First-principles data

monoclinic HfO₂ (space group P2₁/c), N–N complex (N_{O}–N_{O}), charge -1, spin 1/2, on the O site with 4 Hf at a mean 2.20 Å and the O site with 4 Hf at a mean 2.20 Å, about Ci symmetry, nucleus: O with 3 Hf at 2.04 to 2.15 Å, 2.97 Å from the atom with the most spin, mean of 2 alike by HSE06 hybrid DFT (remark: this charge is never the stable one) => ¹⁷O A-tensor eigenvalue of smallest magnitude -0.17 MHz, intermediate-magnitude principal value of the ¹⁷O hyperfine tensor -0.26 MHz, oxygen-17 hyperfine interaction tensor eigenvalue farthest from zero -6.55 MHz, A_iso^core(¹⁷O) 1.62 MHz
indium zinc oxide (amorphous, 1 In per 3 Zn), Zn atom (neighbours O at 1.93, 1.93 and 2.03 Å; H at 1.60 Å; nearest metal Zn at 2.62 Å; 1.6 Å from the defect) at an O vacancy holding one H (charge +1; as H on metal; the missing O was bonded to 2 In and 2 Zn; nearest metals Zn at 1.8 Å, Zn at 2.3 Å, In at 2.5 Å, In at 2.6 Å and Zn at 2.8 Å) by HSE06 ΔSCF on r2SCAN geometries (remark: not checked against measurements; a learned potential made the glass; without the cell's charged background, about 0.2 eV higher per unit of positive charge) => Zn 2p binding energy relative to the average for zinc in the defect-free film 0.23 eV
trigonal Y₂CH₂ (space group P3̄m1), r2SCAN structure by r2SCAN meta-GGA => ρ₀λ product along a (constant mean free path approximation) 162 ×10⁻¹⁶ Ω m², product of bulk resistivity and electron mean free path for current along c, with constant mean free path 113 ×10⁻¹⁶ Ω m², product of bulk resistivity and electron mean free path ρ0λ (constant λ, conductivity averaged over directions) 141 ×10⁻¹⁶ Ω m²
tetragonal Au₂InZr₂ (space group P4/mbm), r2SCAN structure by r2SCAN + spin-orbit coupling + Boltzmann transport with a constant mean free path (remark: not checked against measurements) => transverse orbital magnetoresistance Δρ/ρ at Bλ = 100 T nm (averaged over three axes) 2.1 %, transverse orbital magnetoresistance Δρ/ρ at Bλ = 1000 T nm (averaged over three axes) 55 %, relative resistivity change from orbital motion in a longitudinal magnetic field, averaged over three axes at Bℓ = 100 T nm 0.38 %, relative resistivity change from orbital motion in a longitudinal magnetic field, averaged over three axes at Bℓ = 1000 T nm 6.4 %
SiFN(CH₃)₂/CoSi(100) with mixed Co/Si termination by rev-vdW-DF2 => total net Bader charge summed over the adsorbate atoms -0.05 e, ΔWF on adsorption, 1.17 nm² per adsorbate -0.57 eV, highest unscaled harmonic adsorbate frequency ω_max 3029 cm-1
gaseous Fe(CO), name: carbonyliron by B2GP-PLYP-D3(BJ)//ωB97X-D3(BJ) (remark: not checked against measurements) => anion vertical electron detachment energy (VEDE) 0.80 eV
gas-phase reaction Sc(NEtMe)3 → ScH(NEtMe)2 + MeN=CHMe by transition-state theory on ωB97M-V//PBE0-D3(BJ) (remark: not checked against measurements; the saddle lies below the separated products) => log10 of the high-pressure-limit rate constant in s⁻¹ at 200 °C 0.3, log10 of the high-pressure-limit rate constant in s⁻¹ at 300 °C 3.7, log10 of the high-pressure-limit rate constant in s⁻¹ at 400 °C 6.2
amorphous SiOCN with 11% H (modelled as Si40O40N18C10H14), reaction Si-N + H2 → Si-H + H-N of one molecule with one Si-N bond, at one 1.74 Å bond picked for a low transition state, with the attacked Si bonded to 1 O, 1 N and 2 C, and the leaving N to 1 H and 2 Si at angles of 113° and 121° to the bond, with the molecule beside it, before it reacts by r2SCAN+rVV10 (remark: the glass is a bond-switching model) => net Bader charge of the silicon atom under attack 2.99 e, QTAIM charge of the leaving N atom -1.97 e, q_Bader(attacking H of the molecule) 0.00 e, transferred-H Bader charge 0.00 e
gallium zinc oxide (amorphous, 1 Ga per 5 Zn), O atom (bonded to 1 Ga and 2 Zn; 3.01 Å from the defect) at an O vacancy (charge +2; the missing O was bonded to 4 Zn; nearest metals Zn at 2.4 Å, Zn at 2.5 Å, Zn at 2.5 Å, Zn at 2.7 Å and Zn at 3.6 Å) by LAK on r2SCAN geometries (remark: such values missed their lab check; a learned potential made the glass) => ¹⁷O quadrupolar coupling constant C_Q -3.39 MHz
TiN(100) (clean surface), surface Ti atom (bonded to 5 N, and to O of the adsorbate; 0.5 Å above the adsorbate-free surface's top heavy atom) beside the adsorbed product of the step RuO4 → RuO3* + O*, coverage 0.86 per nm² by r2SCAN on r2SCAN+rVV10 geometries (remark: may be in another magnetic state; the product may have lower forms; may include a change of magnetic state) => QTAIM charge of Ti in the presence of the core hole, including the hole's charge 1.70 e, spin magnetic moment localised on the titanium site with the core-level vacancy present -0.80 μ_B
Si occupying an Al site at the coincidence-site-lattice Σ5 (310)[001] symmetric tilt boundary in θ-CuAl₂, one solute atom per 0.91 nm² by RPBE (remark: not checked against measurements) => minimum segregation energy over all sites, relative to a substitutional site in bulk CuAl₂ (negative if bound) -0.19 eV
H⁺ release from aqueous [Cu(C₂H₇O₇P₂)(H₂O)₄]⁺ with elimination of H₂O to form dissolved [Cu(C₂H₆O₇P₂)(H₂O)₃], ligand, in any protonation state: 1-hydroxyethane-1,1-diphosphonate by PBE0-D3(BJ)/SMD//B3LYP-D4 with no outer waters and a literature proton hydration energy (remark: the same calculation in ωB97M-V/SMD missed its lab check; the method's mean absolute error on like measurements is 4.1 log units) => acid dissociation constant (pKa) at 25 °C -3.0
perovskite (SrHfO₃)_8 containing 4 substitutional Ca at Sr positions, one quasi-random cell, stress-free, space group Pm, pseudocubic axes a ≤ b ≤ c by GGA-PBEsol (remark: the same calculation in r2SCAN+rVV10 missed its lab check; the perovskite cell's tilts and polarity may come from its cation order; the cell is polar, so this may be a frozen ferroelectric's response) => soft-mode wavenumber along a 178 cm-1, soft-mode frequency along the b axis 155 cm-1, polar soft-mode frequency ωSM along c 185 cm-1, relative weight of the soft mode in the phonon part of the permittivity (E ∥ a) 0.10, b-axis soft-mode contribution normalized to the b-axis ionic dielectric constant 0.11, soft-mode fraction of the ionic dielectric constant along c 0.10
gas-phase reaction YF2 → YF + F by a collision-limit estimate on ωB97M(2)//PBE0-D3(BJ) (remark: not checked against measurements) => upper bound on log10(k∞/s⁻¹) at 200 °C -51.6, upper bound on log10(k∞/s⁻¹) at 300 °C -39.9, upper bound on log10(k∞/s⁻¹) at 400 °C -31.7
amorphous HfSiO4, one N2 molecule, at one cell's bottleneck, in a ring of 4 Hf, 2 Si and 6 O atoms, centred 1.96 Å from the nearest atom of the undisturbed glass, closest contact N to O 2.51 Å by transition-state theory on r2SCAN+rVV10 (remark: not checked against measurements; a learned potential made the glass; uncertain by an order of magnitude or more; a real film may be far more permeable) => log10 of that cell's dilute-gas permeability in mol/(m s Pa) at 25 °C -37.0, log10 of that cell's dilute-gas permeability in mol/(m s Pa) at 200 °C -29.0, log10 of that cell's dilute-gas permeability in mol/(m s Pa) at 400 °C -24.9, log10 of that cell's dilute-gas permeability in mol/(m s Pa) at 900 °C -20.6
Ir(111) with a quarter monolayer of O adsorbed at fcc hollows in a (2×2) pattern, C atom (bonded to 3 H and C) of intact adsorbed EtOH, coverage 0.98 per nm² by PBEsol ΔSCF on r2SCAN+rVV10 geometries => C 1s binding energy (referenced to the Fermi level, calibrated to one measured line) 284.37 eV
cubic Al (space group Fm3̄m), Zr solute atom at an Al lattice site, coherent TB on (111), by r2SCAN (VASP) (remark: not checked against measurements; the reference site may not be converged) => segregation energy at the site closest to the fault plane (negative = bound) -0.057 eV
isolated Ni adatom on clean Ta-terminated θ-TaN(0001) by r2SCAN+rVV10 (remark: this method missed its lab check on barriers; the program warned about an electronic state; the slab's magnetism may be an artefact) => surface migration energy by the hopping mechanism, easiest direction 0.274 eV
otherwise H-passivated Si(001)-(2×1) surface, band of the umbrella of SiH3 bonded to Ge (one mode per cell) at the reacting site after the step SiH4(g) → SiH3* + H* (at the two atoms of one dimer (bare Ge and bare Ge)), 2.4 nm² cell by r2SCAN+rVV10 (remark: not checked against measurements; this method's intensities are noisy on Si and Ge, and weak ones by twofold or more; the product may have lower forms) => IR band intensity per simulation cell (electric field along the surface normal) 140 km/mol
non-crystalline In–Ga–Zn oxide with [In]:[Ga]:[Zn] = 2:1:1, Ga atom (bonded to 4 O; 3.42 Å from the defect) at interstitial H (charge -1; as a hydroxyl; nearest metals In at 2.5 Å, Zn at 2.5 Å, In at 2.6 Å, In at 2.6 Å and Zn at 2.7 Å) by HSE06 on r2SCAN geometries (remark: such values missed their lab check; a learned potential made the glass; metals trap two of the electrons, and in HSE06 such forms are almost never as stable as charge +1; the sign means little, as η is near 1) => ⁷¹Ga NMR quadrupolar coupling parameter C_Q 15.7 MHz
gallium zinc oxide (amorphous, 2 Ga per 1 Zn), Ga atom (bonded to 4 O and 1 H; to 5 O without the defect; 1.79 Å from the defect) at an O vacancy holding one H (charge +1; as H on metal; the missing O was bonded to 3 Ga; nearest metals Ga at 1.8 Å, Ga at 2.0 Å, Ga at 2.3 Å, Zn at 3.2 Å and Ga at 3.3 Å) by r2SCAN meta-GGA (remark: such values missed their lab check; a learned potential made the glass) => ⁷¹Ga NMR quadrupolar coupling parameter C_Q 18.1 MHz, EFG asymmetry parameter η 0.33
the gas-phase reaction CH3C(CH2)NCH2 → CH2CNCH2 + CH3 by a collision-limit estimate on r2SCAN-D4//PBE0-D3(BJ) with Lindemann falloff (remark: not checked against measurements) => log10 of an upper bound on the rate constant in s⁻¹ at 300 °C, in 100 Pa of N₂ -9.7
wurtzite AlN (space group P63mc), Si on Al's site, charge +1, no free-carrier scattering, 1e20 defects/cm³, averaged over directions by HSE06 (partly with r2SCAN force constants) + T-matrix and Boltzmann transport (remark: the same calculation in r2SCAN missed its lab check on dopants that give free carriers; the defect's scattering is probably a little low) => phonon thermal conductivity degradation (T = 300 K) 11 %, additional thermal resistivity at 300 K 0.36 m K/kW
ZrO2 (space group Pca21), Cu on Zr's site by r2SCAN with HSE06 band edges (remark: less sure for a partly filled d or f shell; the carriers may be the host's own; a charge may not be stable; the host's gap may be too narrow; this method missed its lab check) => (3+/4+) level relative to the valence band maximum 0.64 eV, (3+/4+) level's depth below the conduction band minimum 4.86 eV
single gas-phase pair of neutral Ag and Hf atoms, lowest electronic state found, head-on collision, by centre-of-mass energy by scalar-relativistic PBE0 (remark: not checked against measurements; lacks spin-orbit coupling, which matters here) => classical turning point at 1 eV 2.085 Å, classical turning point at 3 eV 1.940 Å, classical turning point at 10 eV 1.703 Å, classical turning point at 30 eV 1.458 Å, classical turning point at 100 eV 1.187 Å
InGaZnO₄ in the amorphous state, Zn atom (bonded to 4 O; 2.04 Å from the defect) at an O vacancy holding one H (charge -1; as H on metal; the missing O was bonded to 2 Ga and 2 Zn; nearest metals Zn at 2.0 Å, Ga at 2.0 Å, Zn at 2.0 Å, Ga at 2.4 Å and Zn at 3.3 Å) by r2SCAN meta-GGA (remark: such values missed their lab check; a learned potential made the glass; metals trap two of the electrons, and in HSE06 such forms are almost never as stable as charge +1) => zinc-67 quadrupolar coupling C_Q 29.4 MHz, EFG asymmetry parameter η 0.81
the gas-phase dissociative ionization e⁻ + RuS → Ru⁺ + S + 2 e⁻ by r2SCAN-D4//ωB97X-D3(BJ) (remark: not checked against measurements; includes a large, rough spin-orbit shift; an atom's spin-orbit lowering may be too small) => Eth (thermochemical, 0 K) 11.88 eV
gaseous WF4, name: tungsten tetrafluoride by ωB97M-V//ωB97X-D3(BJ) => ground-state spin multiplicity (2S + 1) 1
cubic NiSi₂ (space group Fm3̄m), B in an interstitial position (Bᵢ) by RPBE + defect scattering theory (remark: not checked against measurements; the real crystal may never be dilute in its defects) => dρ_0/dc (c → 0) 7.71 μΩ cm per at.%
non-crystalline In–Ga–Zn oxide with [In]:[Ga]:[Zn] = 1:1:2, Zn atom (neighbours O at 1.97, 1.98, 2.01 and 2.02 Å; nearest metal Zn at 2.89 Å; 5.1 Å from the defect) at an O vacancy holding one H (charge 0; as H on metal; the missing O was bonded to 2 Ga and 1 Zn; nearest metals Ga at 1.9 Å, Zn at 2.5 Å, Ga at 2.7 Å, Zn at 3.1 Å and Zn at 3.2 Å) by LAK on r2SCAN geometries (remark: a learned potential made the glass; this form is never the stable one in HSE06) => s contribution to the local spin moment in the PAW sphere 0.004 electrons, p-projected spin density integrated over the atomic PAW sphere 0.003 electrons, on-site d spin population (PAW sphere) 0.002 electrons
the reaction TiHCl3* + H* → TiCl3* + H2* on Al-terminated γ-TiAl(110) by r2SCAN+rVV10//rev-vdW-DF2 (remark: this method puts whole depositions too far uphill; the energy of spin polarization is rev-vdW-DF2's; the slab's lower magnetic state isn't used) => reaction energy with each species adsorbed separately 1.24 eV
(1̄11) crystal plane of beta-phase ZrF₄, as a surface, reaction ZrCl3* + F* → Zr vacancy + ZrFCl3(g) at a top Zr atom (originally bonded to 6 F), 1.80 nm² cell by RPBE//r2SCAN+rVV10 (remark: not checked against measurements; a state may be metastable) => etch product desorption energy -0.46 eV